Simulation summary

- WMoS2Te2 (P3m1), +1.5% biaxial strain parallel to (0001): PBE+D3(BJ) lattice parameter a 3.369 angstrom, length of lattice vector c 12.73 angstrom, crystal density 7.951 g cm⁻³, mean nearest-neighbour distance 2.529 angstrom, shortest Te–neighbor distance in the first coordination shell 2.719 angstrom, maximum distance from Te to its first-shell neighbors 2.725 angstrom
- HfSnO4 (Cmmm): DFT (PBEsol) lattice parameter a 6.774 angstrom, lattice constant b 6.825 angstrom, length of lattice vector c 3.195 angstrom, crystal density 8.122 g cm⁻³, mean nearest-neighbour distance 2.073 angstrom